{"compound": "aqueous wet-etch step in which HF breaks the Si-Br bond of Si(SiH₃)₃-Br (a cluster model for silicon previously etched with a halogen)", "system": "with 2 extra explicit water molecules and 1 M etchant, via an associative route", "method": "ωB97M-V/SMD//B3LYP-D4", "remark": "this method missed its lab check", "Gibbs energy change ΔG for forming the prereaction complex from the separated reactants at 25 °C [kJ mol⁻¹]": 27.2, "Gibbs free energy difference ΔG at 25 °C of transition state 1 (Si-F formation accompanied by H transfer) with respect to the sum of the isolated reactants [kJ mol⁻¹]": 31.6, "relative Gibbs energy of the intermediate adduct (25 °C, separated reactants taken as zero) [kJ mol⁻¹]": 12.4, "ΔG_TS2 (Si-Br breaking + H transfer, T = 25 °C, relative to the free reactants) [kJ mol⁻¹]": 43.7, "ΔG(separated reactants → product complex) at 25 °C [kJ mol⁻¹]": -0.1}
{"compound": "3C-SiC", "space_group": "F-43m", "system": "interstitial Ni, neutral, 1e20 defects/cm³", "method": "r²SCAN + T-matrix and Boltzmann transport", "remark": "this method missed its lab check; may not be converged in the phonon mesh", "lattice thermal conductivity reduction at 300 K [%]": 53, "additional thermal resistivity at 300 K [m K/kW]": 2.2}
{"compound": "bare (111)-oriented rhodium surface", "system": "N atom (in C2H6N; bonded to 2 C, and to 2 Rh of the surface) of the adsorbed product of the step Hf(NMe2)4 → Hf(NMe2)3* + NMe2*, adsorbed at a surface density of 1.01 × 10¹⁴ per cm²", "method": "PBEsol ΔSCF on r²SCAN+rVV10 geometries", "remark": "its lab check passed, but had no case like this; the product may have lower forms", "N 1s BE (vs. E_F, one-point calibration to experiment) [eV]": 398.67}
{"compound": "non-crystalline SiO₂ with 4.1 surface OH groups per square nanometer", "system": "reaction O-[C3H9Si]* + MoF6 → O-MoF5* + [C3H9Si]F at a full inhibitor layer of (dimethylamino)trimethylsilane (bound by SiMe3(NMe2) + H* → SiC3H9* + C2H7N; 2.8 per nm²), less one molecule per cell,, 1.45 nm² supercell, gas pressure 10 Pa", "method": "transition-state theory on r²SCAN+rVV10", "remark": "not checked against measurements; an unconfirmed saddle; one patch of a glass that a learned potential made; the slab has a lower form; with estimated vibrations", "log10 of the pre-exponential factor for the reaction from the adsorbed state in s⁻¹ at 400 °C": 11.2, "log10[k(400 °C)/s⁻¹] for the adsorbed precursor state reacting": 0.7}
{"compound": "reaction Ru(chd)(CO)2* → Ru(chd)(CO)* + CO* on Ru(10-15)", "system": "chd: 1,3-cyclohexadiene", "method": "rev-vdW-DF2", "remark": "this method puts whole depositions too far uphill", "ΔE_rxn (species adsorbed separately) [eV]": -0.20}
{"compound": "CuAl₂", "space_group": "I4/mcm, tetragonal", "system": "no deviation from stoichiometry", "method": "RPBE + transition-state theory with r²SCAN vibrations", "remark": "the same calculation in r2SCAN missed its lab check on diffusion in compounds; a lower path may exist", "Arrhenius activation energy of the basal-plane mass-transport diffusion coefficient of Al (not the tracer coefficient) at 300 °C [eV]": 1.72, "log10[D_Al (cm² s⁻¹)] for net mass transport, not tracer diffusion, at 100 °C, ⊥ c": -24.1, "log10[D_Al (cm² s⁻¹)] for net mass transport, not tracer diffusion, at 300 °C, ⊥ c": -16.1, "log10[D_Al (cm² s⁻¹)] for net mass transport, not tracer diffusion, at 400 °C, ⊥ c": -13.8}
{"compound": "one S adatom on the Se-terminated face of free-standing Janus MoSSe monolayer (2H phase)", "method": "HSE06", "remark": "not checked against measurements", "q = 0 formation energy w.r.t. α-S [eV]": 1.39}
{"compound": "clean (100) surface of TiN", "system": "Si atom (in ClH2Si; bonded to 2 H and Cl, and to Ti of the surface) of reacted SiH2Cl2 (split into ClH2Si (on Ti) and Cl (on Ti)), adsorbed at a surface density of 0.86 × 10¹⁴ per cm²", "method": "r²SCAN ΔSCF on r²SCAN+rVV10 geometries", "remark": "not checked against measurements; other products may be lower", "Si 2p3/2 core-level shift (CLS) referenced to Si with 2 H and 2 Cl neighbors in the free SiH₂Cl₂ molecule, with the adsorbate-free substrate's work function added [eV]": -5.94, "initial-state contribution to the Si 2p3/2 core-level shift relative to Si bonded to 2 H and 2 Cl in gas-phase SiH₂Cl₂, after adding the work function of the adsorbate-free surface [eV]": -3.26, "final-state (screening) part of the Si 2p3/2 shift (relative to Si bonded to 2 H and 2 Cl in gaseous SiH2Cl2, after adding the adsorbate-free surface's work function) [eV]": -2.68}
{"compound": "reaction Ni(CH2CHCH)(Cp)* → Ni(Cp)* + CH2CHCH* on Ni-terminated δ-Ni2Si(100) (axes b < a < c)", "method": "optB88-vdW//rev-vdW-DF2", "remark": "this method puts whole depositions too far uphill", "ΔE_rxn (species adsorbed separately) [eV]": -0.05}
{"compound": "NbI₄ + I⁻ channel of DEA to gaseous NbI₅", "method": "B2GP-PLYP-D3(BJ)//ωB97X-D3(BJ)", "remark": "not checked against measurements", "0 K thermochemical threshold energy [eV]": -1.17}
{"compound": "ZnTe", "space_group": "F-43m", "system": "90° Shockley partial, Burgers vector 1/6⟨112⟩, line along ⟨110⟩, glide plane (111), lowest core structure found, dipole array with cores 20 Å apart", "method": "r²SCAN", "remark": "not checked against measurements; the cell has little or no gap, so it may not be converged", "most acute bond angle at the tellurium core [deg]": 98, "max. bond angle, Te dislocation core [deg]": 120}
{"compound": "amorphous multicomponent oxide with In, Ga and Zn cations in a mole ratio of 2:1:1", "system": "Ga atom (bonded to 4 O; 3.22 Å from the defect) at an O vacancy holding one H (charge -1; as H on metal; the missing O was bonded to 2 In and 1 Ga; nearest metals Ga at 1.5 Å, In at 1.7 Å, In at 2.3 Å, Ga at 3.8 Å and In at 3.9 Å)", "method": "r²SCAN", "remark": "not checked against measurements; a learned potential made the glass; metals trap two of the electrons, and in HSE06 such forms are almost never as stable as charge +1; without the cell's charged background, about 0.2 eV higher per unit of positive charge; with the core hole its sign may differ", "initial-state ΔBE(Ga 1s) vs. the Ga mean in the defect-free film [eV]": -0.23, "initial-state ΔBE(Ga 1s) vs. the same atom without the defect [eV]": -0.12}
{"compound": "reaction RhCp(CO)2* → Rh(CO)2* + (Cp)* on Si-terminated MnP-type RhSi(011) (axes b < a < c)", "method": "RPBE//rev-vdW-DF2", "remark": "the saddle is mainly another motion than the bond's breaking", "activation energy from the adsorbed reactant [eV]": 0.56, "transition-state energy referenced to the vapor-phase reactant [eV]": 0.11}
{"compound": "amorphous BN with sp² bonding", "system": "one He atom, most stable site in a single supercell, center 2.9 Å from the nearest unperturbed host atom, shortest guest–host distance d(He–B) = 2.90 Å", "method": "r²SCAN+rVV10", "remark": "not checked against measurements; the glass is a bond-switching model", "E(host + dissolved gas) − E(host) − E(free gas) [eV]": -0.04, "ZPE correction to the solution energy [eV]": 0.02}
{"compound": "amorphous In-Ga-Zn oxide (In:Ga:Zn = 1:1:2)", "system": "O atom (bonded to 2 In, 1 Ga and 1 Zn; 3.69 Å from the defect) at an O vacancy holding two H (charge +2; as one H on metal and a hydroxyl; the missing O was bonded to 3 In and 1 Zn; nearest metals Zn at 1.9 Å, In at 2.0 Å, In at 2.3 Å, In at 2.9 Å and Zn at 3.7 Å)", "method": "r²SCAN", "remark": "such values missed their lab check; a learned potential made the glass", "¹⁷O QCC (C_Q) [MHz]": 3.34, "electric field gradient asymmetry parameter": 0.74}
{"compound": "amorphous multicomponent oxide with In, Ga and Zn cations in a mole ratio of 2:1:2", "system": "O atom (bonded to 2 Ga and 2 Zn at 1.84 to 2.29 Å), pristine, quenched model 4", "method": "LAK on r²SCAN geometries", "remark": "such values missed their lab check; a learned potential made the glass", "¹⁷O QCC (C_Q) [MHz]": 2.86}
{"compound": "single Cu atom on free-standing monolayer 1H-WSe₂ with one Se of the top layer substituted by O", "method": "RPBE on r²SCAN+rVV10 geometries", "remark": "the same calculation in r2SCAN+rVV10 missed its lab check", "binding energy at the most stable site, relative to the free atom (positive = bound) [eV]": 0.37, "E_TS − E_free atom for penetration through the sheet [eV]": 2.38, "lowest-energy-site energy with respect to an adatom on the pristine monolayer [eV]": 0.07, "transition-state energy for passing through the sheet, relative to an adatom on the pristine sheet [eV]": 2.82}
{"compound": "W (110), bare", "system": "reaction MoO2Cl2 → MoO2Cl2* (between the inhibitors) at a full inhibitor layer of butylphosphonic acid (bound by BuPO3H2 → PC4H10O3* + ½ H2; 5.4 per nm²), less one molecule per cell,, A = 1.48 nm² per cell", "method": "optB88-vdW//r²SCAN+rVV10", "remark": "not checked against measurements; the inhibitors move aside, over an unknown barrier; the reference layer relaxed to a lower form; the top may be a constrained point on the way into the layer", "ΔE_TS (vs. separated reactants) [eV]": -0.75}
{"compound": "gas-phase dissociation GaCl3(PH3)⁺ (in loosely held pieces) → GaCl2(PH3)⁺ + Cl", "method": "ωB97M-V//ωB97X-D3(BJ)", "remark": "not checked against measurements; DFT may falsely share the charge between the ion's pieces", "ΔE of dissociation at 0 K [eV]": 1.28}
{"compound": "dissociative electron attachment to gas-phase MnH₂ yielding MnH⁻ + H", "method": "CCSD(T)//ωB97X-D3(BJ)", "remark": "not checked against measurements", "0 K thermochemical threshold energy [eV]": 2.18}
{"compound": "clean CoSi₂(111) with the surface stacking sequence Si/Co/Si", "system": "C atom (bonded to 3 C and N) of intact adsorbed tBuNH2, adsorbed at a surface density of 0.91 × 10¹⁴ per cm²", "method": "RPBE ΔSCF on r²SCAN+rVV10 geometries", "remark": "not checked against measurements", "core-level C 1s binding-energy shift (relative to C bonded to N and 3 C in gaseous tBuNH2, after adding the adsorbate-free surface's work function) [eV]": 0.24}
{"compound": "gas-phase dissociative electron attachment e⁻ + Zn(CH2tBu)Cl → Zn(CH2tBu) + Cl⁻", "method": "ωB97M-V//ωB97X-D3(BJ)", "remark": "not checked against measurements", "0 K thermochemical threshold energy [eV]": 1.11}
{"compound": "AuAl₂", "space_group": "Fm3̄m, cubic", "system": "neutral V_Al, Al chemical potential set to that of the pure element", "method": "r²SCAN", "remark": "not checked against measurements", "defect formation energy [eV]": 1.9}
{"compound": "clean Ge(001)-(2×1)", "system": "reaction SiH3CH3(g) → SiH2CH3* + H* (dissociative adsorption; SiH2CH3 goes to the Sn atom and H to the Ge atom) at neighbouring atoms of two dimers in one row (bare Ge and bare Sn), A = 2.56 nm² per surface cell", "method": "RPBE//r²SCAN+rVV10", "remark": "r2SCAN+rVV10 missed its lab check on barriers", "barrier height referenced to the adsorbed state [eV]": 0.63, "relative energy of the transition state (zero = separated reactants) [eV]": 0.92, "reverse barrier [eV]": 1.18, "ΔE‡_overall, largest rise from any state to a subsequent one [eV]": 0.92}
{"compound": "a-InGaZnO₄", "system": "In atom (bonded to 5 O at 2.05 to 2.37 Å), pristine, quenched model 5", "method": "r²SCAN", "remark": "such values missed their lab check, which had only other elements; a learned potential made the glass", "¹¹⁵In NMR quadrupolar coupling parameter C_Q [MHz]": -254, "electric field gradient asymmetry parameter": 0.71}
{"compound": "P-doped amorphous SiO2 (PSG) with eight Si atoms for every P atom (simulation cell Si₃₂P₄O₇₄)", "system": "one NH3 molecule, most stable site in a single supercell, center 2.26 Å from the nearest unperturbed host atom, shortest guest–host distance d(N–Si) = 2.00 Å", "method": "r²SCAN+rVV10", "remark": "not checked against measurements; the glass is a bond-switching model", "E(host + dissolved gas) − E(host) − E(free gas) [eV]": -0.79, "ZPE correction to the solution energy [eV]": 0.16}
{"compound": "a free-standing (100) film of 6 cation layers cut from brookite (Pbca) TiO2", "system": "indexed on a 9.2 × 5.4 × 5.1 Å cell, with 4 H2O taken up on each face per 28 Å² cell", "method": "PBEsol on r²SCAN+rVV10 geometries", "remark": "not checked against measurements; these methods wrongly put other TiO2 phases below rutile", "relative energy (bulk P42/mnm rutile plus free H₂O at 0 K taken as zero) [meV per cation]": -365.6, "E_rel of the parent bulk (ref. bulk rutile, P42/mnm) [meV per cation]": -41.9}
{"compound": "Si₀.₅Ge₀.₅(100)(2×1) surface with one hydrogen atom bonded to each end of every dimer", "system": "Cl atom (in ClOS; bonded to S) of reacted SOCl2 (split into ClOS (on Si) and Cl (on Ge)), adsorbed at a surface density of 0.82 × 10¹⁴ per cm²", "method": "HSE06 ΔSCF on r²SCAN+rVV10 geometries", "remark": "not checked against measurements; one random arrangement of the alloy; other products may be lower; less sure, as electrons probably drifted into a level that the hole pulls down", "Cl 2p3/2 CLS vs. S-bonded Cl in gas-phase SOCl₂ [eV]": -2.14}
{"compound": "gas-phase dissociation Co(MeCp)H⁻ → CoH⁻ + MeCp", "method": "ωB97M-V//ωB97X-D3(BJ)", "remark": "not checked against measurements; a ground state's spin is unsure", "ΔE of dissociation at 0 K [eV]": 3.64}
{"compound": "Si₄O₅N₂ (amorphous)", "system": "one NH3 molecule, most stable site in a single supercell, center 2.17 Å from the nearest unperturbed host atom, shortest guest–host distance d(N–Si) = 1.98 Å", "method": "r²SCAN on r²SCAN+rVV10 geometries", "remark": "not checked against measurements; a learned potential made the glass", "E(host + dissolved gas) − E(host) − E(free gas) [eV]": -0.80}
{"compound": "α-Al₂O₃", "system": "Cᵢ, charge +1, spin 1/2, about C1 symmetry, nucleus: O with 4 Al at 1.86 to 2.00 Å, 2.4 Å from the atom with the most spin", "method": "DD-PBE0 on HSE06 geometries", "remark": "this charge is never the stable one", "isotropic ¹⁷O HFCC [MHz]": -33.1, "oxygen-17 anisotropic hyperfine constant b, defined by A∥ = a + 2b [MHz]": -7.90, "nuclear quadrupole coupling constant of ¹⁷O [MHz]": 2.86, "net spin within the atom's Voronoi cell [electrons]": 0.049}
{"compound": "surface step Al(CH₃)₃Cl* + ScCl₂* → Al(CH₃)₂Cl* + Sc(CH₃)Cl₂* on the Al/Sc-terminated (111) face of Al₃Sc", "method": "harmonic transition-state theory on optB88-vdW//rev-vdW-DF2", "remark": "the same calculation in rev-vdW-DF2 missed its lab check on barriers; an adsorbate has partly split; the saddle is only one stage's, and another may be higher; DFT didn't follow the whole path", "base-10 logarithm of the per-site forward rate constant in s⁻¹ at 200 °C and unit coverages": 11.2, "base-10 logarithm of the per-site forward rate constant in s⁻¹ at 300 °C and unit coverages": 11.4, "base-10 logarithm of the per-site forward rate constant in s⁻¹ at 400 °C and unit coverages": 11.5}